Simulation summary

With scalar-relativistic ωB97M-V, we obtain for the Re + Tl system (two neutral atoms in free space) (lowest electronic state found, classical scattering by the repulsive part of the potential, by centre-of-mass energy) (remark: not checked against measurements) a diffusion cross-section Q⁽¹⁾ at E = 100 eV of 5.96 Å², a diffusion cross-section Q⁽¹⁾ at E = 300 eV of 3.88 Å², a diffusion cross-section Q⁽¹⁾ at E = 1000 eV of 2.29 Å² and a diffusion cross-section Q⁽¹⁾ at E = 3000 eV of 1.34 Å².